Compound, Case, Theory, Remark, Result
amorphous oxide of In and Zn in the atomic ratio 1:3, "O atom (bonded to 1 In and 4 Zn at 2.00 to 2.22 Å), quenched structure 2, no defects", r2SCAN, such values missed their lab check; a learned potential made the glass, nuclear quadrupole coupling constant C_Q of ¹⁷O 0.67 MHz; quadrupolar asymmetry 0.53
gaseous MoF5(NCO), name: pentafluoro(isocyanato)molybdenum, ωB97M-V//ωB97X-D3(BJ), -, proportion of N 2p character in the vertically ionised molecular orbital 54 %; proportion of O 2p character in the vertically ionised molecular orbital 29 %; proportion of F 2p character in the vertically ionised molecular orbital 10 %; RMS radius of the orbital vacated by vertical ionization 1.7 Å
gaseous YHEt2, name: diethylhydridoyttrium, r2SCAN-D4//ωB97X-D3(BJ), not checked against measurements, "first vertical ionization energy 7.68 eV; ionization energy (adiabatic, cation rearranged) 7.07 eV; AEA (anion rearranges) 0.54 eV; vertical detachment energy (VDE) of the structurally rearranged anion 0.89 eV"
underdense amorphous InGaZnO4 of density 5.24 g/cm³, "Ga atom (bonded to 4 O; 3.69 Å from the defect) at an O vacancy holding two H (charge +2; as one H on metal and a hydroxyl; the missing O was bonded to 2 Ga and 2 Zn; nearest metals Ga at 1.8 Å, Ga at 1.9 Å, Zn at 2.6 Å, Zn at 3.4 Å and Zn at 3.6 Å)", HSE06 on r2SCAN geometries, such values missed their lab check; a learned potential made the glass; includes a lasting rearrangement of the glass, ⁷¹Ga quadrupolar coupling constant C_Q -7.5 MHz
O vacancy with added N near the amorphous SiO2/amorphous InGaZnO4 interface, "in the amorphous InGaZnO4, 0.8 Å away from interface 1", HISS, one site in one model; a lower structure may be missing; not checked against measurements, "binding energy of N relative to a free N atom (positive if bound), Fermi level at the CBM of amorphous InGaZnO4 5.44 eV"
aluminum nitride, Co_i center, HSE06, -, "closest cobalt–nitrogen distance, charge state +3 2.02 Å; closest cobalt–nitrogen distance, charge state +2 2.01 Å; closest cobalt–nitrogen distance, charge state +1 2.06 Å; closest cobalt–nitrogen distance, charge state 0 1.87 Å; closest cobalt–nitrogen distance, charge state -1 1.94 Å"
HCO* on Ru(0001) at an EtCp precoverage of 1.3 nm⁻², A = 1.59 nm², rev-vdW-DF2, an adsorbed state may be short-lived, "d(C_ads–Ru_surf), shortest 1.97 Å; d(O_ads–Ru_surf), shortest 2.16 Å; C–H bond distance in the adsorbate 1.11 Å; C–O bond distance in the adsorbate 1.28 Å"
short-circuited Au(111)/wurtzite Al0.67Sc0.33N(0001)/Au(111) capacitor, "monodomain ferroelectric 8 cation layers thick, fcc Au strained to be commensurate with it, less abundant cation ordered into zigzag chains, sharp interfaces", r2SCAN+rVV10, the same calculation in HSE06 missed its lab check; an electrode reconstructed, electron injection barrier at the electrode from which the polarization points away 2.14 eV; electron Schottky barrier height with polarization pointing toward the interface 1.42 eV; depth of the valence-band maximum below the electrode Fermi level (P away from the interface) 0.93 eV; Φp (P pointing toward the interface) 1.65 eV
gaseous BH3(NCMe), name: (acetonitrile)trihydridoboron, ωB97X-D3(BJ), -, B–H interatomic distance (central atom to ligand) 1.210 Å; B-N internuclear distance 1.585 Å; angle H-B-H 114 degrees; θ(H–B–N) 105 degrees
gas-phase dissociative electron attachment e⁻ + Al(nBu)Cl2 → AlCl2⁻ + nBu, -, B2GP-PLYP-D3(BJ)//ωB97X-D3(BJ), not checked against measurements, reaction threshold energy from thermochemistry at 0 K 1.11 eV
reaction MoO2I2(g) + 1/2 chd(g) → Mo(s) + 1/3 C6H6(g) + CO2(g) + 2 HI(g), "chd: 1,3-cyclohexadiene", rev-vdW-DF2, "this method missed its lab check, putting depositions too far uphill", "electronic contribution to the reaction energy 1.40 eV; ΔrG at 200 °C, pi = 1 bar for every gas 0.11 eV; ΔrG at 300 °C, pi = 1 bar for every gas -0.12 eV; ΔrG at 400 °C, pi = 1 bar for every gas -0.34 eV"
"As–Kr pair (neutral atoms, isolated)", "most stable electronic state found, E = 0 for the dissociated atoms", scalar-relativistic CCSD(T), not checked against measurements, interatomic potential at 3.25 Å 0.140 eV; interatomic potential at 3.5 Å 0.050 eV; interatomic potential at 3.75 Å 0.010 eV